Computed values

1. Heusler TiRu$_2$Al (Fm$\bar{3}$m): DFT-LDA mean density of states in a window of roughly ±0.2 eV centred on E$_F$ 0.891 states/eV per atom, Fermi velocity averaged over the Fermi surface 3.513 10⁵ m/s
2. Sr3Ga4 (Immm): WC mean density of states in a window of roughly ±0.2 eV centred on E$_F$ 0.671 states/eV per atom
3. intermetallic MgGa$_2$ (R32): r2SCAN meta-GGA mean density of states in a window of roughly ±0.2 eV centred on E$_F$ 0.329 states/eV per atom, direction-averaged Drude plasma frequency 9.274 eV, Drude plasma energy ħω_p along the c axis 9.483 eV, directionally averaged resistivity–mean free path product 7.745 10⁻¹⁶ Ω m², ρ$_{0λ}$ along c 7.229 10⁻¹⁶ Ω m²
4. vanadium silver carbide (V$_2$Ag$_2$C) (R$\bar{3}$m): HSE06 hybrid DFT mean density of states in a window of roughly ±0.2 eV centred on E$_F$ 0.347 states/eV per atom, VRH shear modulus G 54.70 GPa, aggregate Young's modulus Y (VRH) 143.3 GPa, elastic constant C$_{11}$ 259.1 GPa, elastic constant C$_{12}$ 78.30 GPa, elastic constant C$_{13}$ 67.97 GPa
5. intermetallic WCoPt (Imm2), under uniaxial strain of +2% in the [010] direction, other dimensions fixed: DFT (PBEsol) mean density of states in a window of roughly ±0.2 eV centred on E$_F$ 0.825 states/eV per atom, Fermi velocity averaged over the Fermi surface 3.870 10⁵ m/s, E(ε) − E(0) 6.820 meV per atom, uniaxial tensile stress (negative in compression) 7.960 GPa
6. BaRh2In (R-3m): r2SCAN+D3(BJ) mean density of states in a window of roughly ±0.2 eV centred on E$_F$ 0.701 states/eV per atom, Fermi velocity averaged over the Fermi surface 3.852 10⁵ m/s
7. Ga2Sb (P63/mmc): optB86b-vdW (remark: doubtful) mean density of states in a window of roughly ±0.2 eV centred on E$_F$ 0.415 states/eV per atom
8. intermetallic Pd$_5$Mg (P$\bar{6}$2m): rSCAN (remark: doubtful) mean density of states in a window of roughly ±0.2 eV centred on E$_F$ 1.125 states/eV per atom